| Compound | Space group | System | Method | Remark | Result |
|---|---|---|---|---|---|
| first transition state in the aqueous cleavage of the Si-Si bond of Si(SiH3)(CH3)(OH)-SiH3 (a cluster model of silicon with carbon) by OH⁻ | - | 3 further explicit waters, etchant at 1 mol/L, associative path; at this point: Si-O forms and H transfer | ωB97M-V/SMD//B3LYP-D4 | - | Si-Si Wiberg bond order (bond to the leaving group) 0.94; intrinsic atomic orbital charge on the central Si 0.91 e; intrinsic atomic orbital charge on the leaving Si 0.34 e; Si-O Wiberg bond order (forming bond) 0.06 |
| a 3-layer stack of BN in Ab Bc Cb stacking | - | sites lettered from the bottom, anions in capitals | rev-vdW-DF2 | not checked against measurements | mean electrostatic potential at layer 2's atoms minus layer 1's (from the bottom) 159.0 mV; mean electrostatic potential at layer 3's atoms minus layer 2's (from the bottom) -22.6 mV |
| HfO2 on Si(001) with an interfacial SiO2 layer | - | O atom (bonded to 1 Si at 1.64 Å and 1 As at 1.83 Å with an angle of 147°; bonded to the added As; at the Si/SiO2 interface at the channel's upper face) at a Si dangling bond (backed by two Si and one O) with As in place of the Si (charge 0; 0.5 Å into the Si from the Si/SiO2 interface at the channel's upper face) in a stack | HSE06 ΔSCF | atoms' shifts narrowly missed their lab check; one small model of the interface | core-level O 1s binding-energy shift (relative to the same atom without the defect) -0.54 eV |
| I atom transfer from adsorbed SiI4 to the Si-terminated C54-TiSi2(111) surface, leaving SiI3* | - | - | r²SCAN+rVV10//rev-vdW-DF2 | the same calculation in rev-vdW-DF2 missed its lab check; the saddle is mainly another motion than the bond's breaking | activation barrier from the adsorbed reactant 0.18 eV; energy of the transition state relative to the gas-phase reactant -0.55 eV |
| OH/H-terminated Si(100)-(2×1) (one of each per dimer, all OH on the same side of the dimer row) | - | surface O atom (bonded to H and Si, and to B of the adsorbate; level with the adsorbate-free surface's top heavy atom) beside intact adsorbed BH3, surface concentration Γ = 0.85 nm⁻² | r²SCAN ΔSCF on r²SCAN+rVV10 geometries | its lab check passed, but had no case like this | core-level O 1s binding energy (from the vacuum level of the adsorbate-free surface, calibrated to one measured line) 538.01 eV |
| pristine (10-10)-oriented slab of wurtzite-phase ZnO | - | surface Zn atom (bonded to 3 O; 0.3 Å below the surface's top heavy atom; one of 8 alike) | r²SCAN+rVV10 | - | shortest bond length Zn-O 1.84 Å; longest bond length Zn-O 1.91 Å |
| zincblende aluminium phosphide | F-43m | Co at the Al position (Co_Al), RTA at 300 K, q = -1, S = 3/2, n_def = 1×10²⁰ cm⁻³, without phonon–carrier scattering | r²SCAN + T-matrix and Boltzmann transport | this method missed its lab check on dopants that give free carriers; the defect's scattering is probably a little low; leaves out scattering by the defect's spin or reorientation | phonon frequency (below which 50% of the heat is carried) 2.5 THz; phonon mean free path (below which 50% of the heat is carried) 230 nm |
| dehydrated a-SiO2 (strained, exposed Si sites, 1.4 free OH nm⁻²) | - | F atom (bonded to Si of the surface) of reacted XeF2 (split into FXe (on O) and F (on Si)), surface concentration Γ = 0.69 nm⁻² | HSE06 ΔSCF on r²SCAN+rVV10 geometries | not checked against measurements; one small patch, and a learned potential made the glass; the surface is metastable, as it has a lower form; other products may be lower | core-level F 1s binding-energy shift (relative to F bonded to Xe in gaseous XeF2) 1.53 eV |
| IGZO | P2/m | interstitial N (N_i), cation-ordered cell, M = 2 μB at charge +1, M = 1 μB at charge 0, metastable structure in charge state +1 | HISS | one charge is never the lowest (negative U) | mass-weighted displacement ΔQ between the charge states (+1/0) 3.46 amu^½ Å; largest displacement of an atom between the charge states (+1/0) 0.19 Å |
| reaction of adsorbed HI with adsorbed O to form adsorbed OH and adsorbed I on Ni-terminated δ-Ni2Si(100) (unit cell with b < a < c) | - | - | optB88-vdW//rev-vdW-DF2 | not checked against measurements | reaction energy (each species adsorbed separately) -1.56 eV |
| oxygen-vacancy–nitrogen complex near the interface of an amorphous HfO2 film on amorphous InGaZn4O7 | - | a-InGaZn4O7 side of interface 1, d = 0.6 Å | DFT-r2SCAN | one site in one model; not checked against measurements | binding energy (positive if bound) relative to a free N atom (charge +1 before and after) 4.09 eV; binding energy (positive if bound) relative to a free N atom (charge 0 before and after) 5.02 eV |
| HNEt2 adsorbed on Ru(0001), with a full layer of H in fcc hollows | - | coverage 0.99 per nm², intact | rev-vdW-DF2 | not checked against measurements | adsorption energy (negative if bound) -0.54 eV |